Simulation summary

H-decorated O vacancy near the interface of amorphous Al2O3 on amorphous SiO2, in the amorphous Al2O3, 2.6 Å away from interface 1 | DFT-r2SCAN (remark: one site in one model; includes a wider rearrangement of the stack; an unsure charge correction; not checked against measurements) | binding energy (positive if bound) relative to interstitial H 2.1 Å into the amorphous Al2O3 (Fermi level at the CBM of amorphous Al2O3): 0.11 eV